First-principles data

monoclinic Y2SiO5(10-1)/tetragonal PrOI(001) interface; r²SCAN+rVV10; work of separation (WoS): 0.249 J/m^2; minimum distance across the interface d_min: 3.19 Å; interface dipole Δ: 0.649 eV
Ti(0001)/1L-PbI2 junction; r²SCAN+rVV10 (remark: the sheet didn't stay whole); work of adhesion W_adh for rigid separation: 2.90 J/m^2; out-of-plane spacing between the 2D layer and the electrode: 2.26 Å; contact work function: 4.53 eV; change in vacuum level upon adsorption of the 2D material: 0.0353 eV